Simulation summary

Zn3BeO4 (Pmn21), at 600 K
functional: r2SCAN
a-axis lattice thermal conductivity of a single 100 nm grain: 5.0 W/(m·K)
lattice contribution to the thermal conductivity along b within one grain of size 100 nm: 4.5 W/(m·K)
intragrain lattice thermal conductivity along c for a grain size of 100 nm: 5.9 W/(m·K)

Ge7Si9 (Pm), at 300 K
functional: r2SCAN
a-axis lattice thermal conductivity of a single 100 nm grain: 5.2 W/(m·K)
lattice contribution to the thermal conductivity along b within one grain of size 100 nm: 16 W/(m·K)
intragrain lattice thermal conductivity along c for a grain size of 100 nm: 5.3 W/(m·K)

double perovskite Ca2CrTaO6, 600 K
functional: r2SCAN+U
a-axis lattice thermal conductivity of a single 100 nm grain: 2.9 W/(m·K)
lattice contribution to the thermal conductivity along b within one grain of size 100 nm: 2.8 W/(m·K)
intragrain lattice thermal conductivity along c for a grain size of 100 nm: 2.9 W/(m·K)

Ba2AlH7 (C2/c), at 300 K
functional: r2SCAN
a-axis lattice thermal conductivity of a single 100 nm grain: 2.9 W/(m·K)
lattice contribution to the thermal conductivity along b within one grain of size 100 nm: 2.1 W/(m·K)
intragrain lattice thermal conductivity along c for a grain size of 100 nm: 2.6 W/(m·K)

DyAsSe (Pnma), 600 K
functional: r2SCAN
remark: metallic, and in good metals electrons carry most of the heat; the lattice part leaves out scattering by electrons, so may be too high
a-axis lattice thermal conductivity of a single 100 nm grain: 1.1 W/(m·K)
lattice contribution to the thermal conductivity along b within one grain of size 100 nm: 3.3 W/(m·K)
intragrain lattice thermal conductivity along c for a grain size of 100 nm: 2.8 W/(m·K)

YVO3 (P63cm), at 300 K
functional: r2SCAN+U
a-axis lattice thermal conductivity of a single 100 nm grain: 5.9 W/(m·K)
lattice contribution to the thermal conductivity along b within one grain of size 100 nm: 5.9 W/(m·K)
intragrain lattice thermal conductivity along c for a grain size of 100 nm: 6.7 W/(m·K)

Er(SeO3)F (P21/c), 300 K
functional: r2SCAN
a-axis lattice thermal conductivity of a single 100 nm grain: 2.5 W/(m·K)
lattice contribution to the thermal conductivity along b within one grain of size 100 nm: 2.0 W/(m·K)
intragrain lattice thermal conductivity along c for a grain size of 100 nm: 2.0 W/(m·K)

SrMgNi(PO4)2 (P-1), 300 K
functional: r2SCAN+U
a-axis lattice thermal conductivity of a single 100 nm grain: 2.5 W/(m·K)
lattice contribution to the thermal conductivity along b within one grain of size 100 nm: 1.9 W/(m·K)
intragrain lattice thermal conductivity along c for a grain size of 100 nm: 1.8 W/(m·K)

CsMnS3 (P-1), 300 K
functional: r2SCAN+rVV10
remark: metallic, and in good metals electrons carry most of the heat; the lattice part leaves out scattering by electrons, so may be too high
a-axis lattice thermal conductivity of a single 100 nm grain: 0.97 W/(m·K)
lattice contribution to the thermal conductivity along b within one grain of size 100 nm: 0.60 W/(m·K)
intragrain lattice thermal conductivity along c for a grain size of 100 nm: 0.41 W/(m·K)

BaMg2P2 (P-3m1), 600 K
functional: r2SCAN+rVV10
a-axis lattice thermal conductivity of a single 100 nm grain: 2.7 W/(m·K)
lattice contribution to the thermal conductivity along b within one grain of size 100 nm: 2.7 W/(m·K)
intragrain lattice thermal conductivity along c for a grain size of 100 nm: 1.5 W/(m·K)

In2Te5 (diindium pentatelluride) (I4/m), 300 K
functional: r2SCAN+rVV10
a-axis lattice thermal conductivity of a single 100 nm grain: 1.4 W/(m·K)
lattice contribution to the thermal conductivity along b within one grain of size 100 nm: 1.4 W/(m·K)
intragrain lattice thermal conductivity along c for a grain size of 100 nm: 2.0 W/(m·K)

BiNiO(AsO4) (P-1), 600 K
functional: r2SCAN+U
a-axis lattice thermal conductivity of a single 100 nm grain: 1.9 W/(m·K)
lattice contribution to the thermal conductivity along b within one grain of size 100 nm: 2.0 W/(m·K)
intragrain lattice thermal conductivity along c for a grain size of 100 nm: 1.9 W/(m·K)